Simulation summary

Formula	Symmetry	System	Theory	Remark	Result	experiment
FeCoNi2	Pmm2, #25	-	SevenNet-0 (machine-learned potential)	without LO-TO splitting	highest zone-center phonon frequency 264 cm-1	-
Bi2RuFeO6	R3, #146	ε_[0001] = -0.8%, uniaxial	CHGNet 0.3.0 (machine-learned potential)	-	energy relative to the unstrained cell 0.161 meV/atom; uniaxial stress, positive in tension -0.502 GPa	-
Ba2SrTi3O9	Pm	+1.6% biaxial strain in the (001) plane, other dimensions held	rigid-ion Morse (force field)	doubtful	energy relative to the unstrained cell 6.943 meV/atom; mean in-plane stress, positive in tension 5.292 GPa	-
NbReS4	-	sheet, +4.8% biaxial strain in its plane	SevenNet-0 (machine-learned potential)	-	energy relative to the unstrained cell 48.72 meV/atom; mean in-plane stress, positive in tension 4.748 N/m	-
ilmenite-type MnSnO3	R-3, #148	-	AM05	-	largest spin moment on one atom 4.411 μB	-
rock-salt TiC	Fm-3m	-	revPBE	-	bulk modulus 243 GPa	bulk modulus 241 GPa (single crystal, 298 K)
B2 CoFe	-	-	r²SCAN	doubtful: it includes the strain energy of another functional's geometry	energy relative to the P21/m structure -101.5 meV/atom	-
SnSSe	-	2D sheet, uniaxial ΔL/L0 = +1.5% along the in-plane direction orthogonal to a shortest lattice vector	HSE06@PBE	-	calculated band gap 1.40 eV	-
NbMoS4	P-3m1, #164	(0001) biaxial strain, ε = -1.6%	GFN1-xTB (tight binding)	doubtful: it relaxed to a cell whose proportions differ from the given one's by over 8%	density of states within about 0.4 eV of the Fermi level 0.457 states/eV per atom; energy relative to the unstrained cell 4.327 meV/atom; mean in-plane stress, positive in tension -2.800 GPa	-
pyrochroite MnH2O2	P-3m1, #164	-	r2SCAN+rVV10	not the ground state; doubtful	hole mass (harmonic mean over directions) 1.257 m_e	-
HfWN	P31m, #157	(11-20) biaxial strain, ε = +0.8%	r²SCAN	-	density of states within about 0.2 eV of the Fermi level 0.278 states/eV per atom; energy relative to the unstrained cell 2.788 meV/atom; mean in-plane stress, positive in tension 4.163 GPa	-
YTe	P-6m2, #187	(0001) biaxial strain, ε = +1.5%	PBE	-	strain normal to the (0001) plane -0.948 %	-
Al3PN2	Cmc2_1, #36	-	PBE	-	mean electron effective mass 0.39 m_e	-
α-Si3N4	P31c, #159	ε_[0001] = -0.8%, uniaxial	PBEsol	-	mean transverse strain 0.185 %	-
YRe2SiC	Cmcm, #63	under +3.6% shear between [010] and [001]	PET-OMat-S (machine-learned potential)	-	energy relative to the unstrained cell 4.443 meV/atom; shear stress 2.576 GPa	-
Ag2Cu3AuSn2	Pm, #6	(001) biaxial strain, ε = -0.5%	PBE	-	volume 17.0 Å³/atom	-